First-principles data

Ti₁₅Al₆Bi₂As (titanium aluminum bismuth arsenide) (Fmmm); PET-MAD-S 1.6 (machine-learned potential); E_f -0.35 eV/atom
Pb₃STe₂ (P-3m1); DFT (LDA) (remark: doubtful: it includes the strain energy of another functional's geometry); E_f -0.40 eV/atom
intermetallic ZrFeRhIn (F-43m); DFT-HSE06 (remark: doubtful: it includes the strain energy of another functional's geometry); E_f -0.36 eV/atom
BaCuSeO₆ (P312); GAM; E_f -0.80 eV/atom
RuFe3Zn4 (P4/mmm); DFT (LDA) (remark: doubtful: it includes the strain energy of another functional's geometry); E_f 0.11 eV/atom
CuAl₂SbSe₂ (I-4m2); rSCAN (remark: doubtful: it includes the strain energy of another functional's geometry); E_f -0.54 eV/atom
Hf₃S₂SeTe₃ (R3); r²SCAN+D3(BJ); E_f -1.37 eV/atom
Mg₂Be₃S₄Se (Imm2); DFT-r2SCAN; E_f -1.26 eV/atom